Simulation summary

Calculations on MgHg₃ZnTe₅ [R3m] with WC (remark: doubtful: it includes the strain energy of another functional's geometry) yield a heat of formation of -0.29 eV per atom.

Calculations on Cs2K2HgSb2 [R-3m] with DFT-HSE06 yield a heat of formation of -0.52 eV per atom.

With optB88-vdW, we obtain for Ti₈AgPdZn₂ [I4/mmm] (remark: doubtful: it includes the strain energy of another functional's geometry) a heat of formation of -0.21 eV per atom.

Calculations on RhNi₂Te₆ [P3̄1m] with DFT-HSE06 (remark: doubtful: it includes the strain energy of another functional's geometry) yield a heat of formation of -0.39 eV per atom.